First-principles data

Formula & Symmetry & Functional & Result \\
\hline
InMgRh$_4$Zn$_2$ & P4/mmm & r2SCAN & imaginary part of the interband dielectric function at 3 eV 10; imaginary part of the interband dielectric function at 5 eV 4.6 \\
S$_2$SeTe$_3$Y$_6$ & C2/m & r2SCAN+rVV10 & imaginary part of the interband dielectric function at 3 eV 3.9; imaginary part of the interband dielectric function at 5 eV 7.4 \\
MoNbVW & F$\bar{4}$3m & r2SCAN & imaginary part of the interband dielectric function at 3 eV 21; imaginary part of the interband dielectric function at 5 eV 19 \\
Ba2In3GaAl4 & P-4m2 & r2SCAN & imaginary part of the interband dielectric function at 0.5 eV 34; imaginary part of the interband dielectric function at 0.75 eV 28; imaginary part of the interband dielectric function at 1 eV 19; imaginary part of the interband dielectric function at 1.25 eV 20; imaginary part of the interband dielectric function at 1.5 eV 25; imaginary part of the interband dielectric function at 2 eV 29 \\
DyNi4Au & F-43m & r2SCAN & imaginary part of the interband dielectric function at 3 eV 8.3; imaginary part of the interband dielectric function at 5 eV 6.2 \\
vasilite (Pd$_{16}$S$_7$) & - & r2SCAN & imaginary part of the interband dielectric function at 3 eV 9.8; imaginary part of the interband dielectric function at 5 eV 8.0 \\
ScAu2Al & Fm-3m & r2SCAN & imaginary part of the interband dielectric function at 0.5 eV 16; imaginary part of the interband dielectric function at 0.75 eV 24; imaginary part of the interband dielectric function at 1 eV 34; imaginary part of the interband dielectric function at 1.25 eV 28; imaginary part of the interband dielectric function at 1.5 eV 25; imaginary part of the interband dielectric function at 2 eV 12 \\
PtIrS4 & C2/m & r2SCAN+rVV10 & imaginary part of the interband dielectric function at 0.5 eV 12; imaginary part of the interband dielectric function at 0.75 eV 14; imaginary part of the interband dielectric function at 1 eV 14; imaginary part of the interband dielectric function at 1.25 eV 20; imaginary part of the interband dielectric function at 1.5 eV 13; imaginary part of the interband dielectric function at 2 eV 9.3 \\
Ga$_2$Ge$_2$La$_3$ & C2/m & r2SCAN & imaginary part of the interband dielectric function at 3 eV 14; imaginary part of the interband dielectric function at 5 eV 8.9 \\
Ag$_5$AuZn$_4$ & C2/m & r2SCAN & imaginary part of the interband dielectric function at 3 eV 5.8; imaginary part of the interband dielectric function at 5 eV 3.3 \\
BaAu$_{2}$SnSi & P4/nmm & r2SCAN & imaginary part of the interband dielectric function at 3 eV 12; imaginary part of the interband dielectric function at 5 eV 7.4 \\
Sc5PSe5 & C2/m & r2SCAN & imaginary part of the interband dielectric function at 3 eV 7.5; imaginary part of the interband dielectric function at 5 eV 8.0 \\
EuFeOSe & P4/nmm & r2SCAN & imaginary part of the interband dielectric function at 0.5 eV 7.9; imaginary part of the interband dielectric function at 0.75 eV 7.7; imaginary part of the interband dielectric function at 1 eV 3.6; imaginary part of the interband dielectric function at 1.25 eV 3.1; imaginary part of the interband dielectric function at 1.5 eV 2.3; imaginary part of the interband dielectric function at 2 eV 8.3 \\
P$_3$Pd$_2$Sr$_3$ & Cmcm & r2SCAN & imaginary part of the interband dielectric function at 3 eV 9.9; imaginary part of the interband dielectric function at 5 eV 6.2 \\
HoNaO$_8$Pd$_6$ & Pm$\bar{3}$ & r2SCAN & imaginary part of the interband dielectric function at 0.5 eV 14; imaginary part of the interband dielectric function at 0.75 eV 7.0; imaginary part of the interband dielectric function at 1 eV 6.9; imaginary part of the interband dielectric function at 1.25 eV 14; imaginary part of the interband dielectric function at 1.5 eV 11; imaginary part of the interband dielectric function at 2 eV 11 \\
B$_2$CaPd$_5$ & Immm & r2SCAN & imaginary part of the interband dielectric function at 3 eV 11; imaginary part of the interband dielectric function at 5 eV 5.2 \\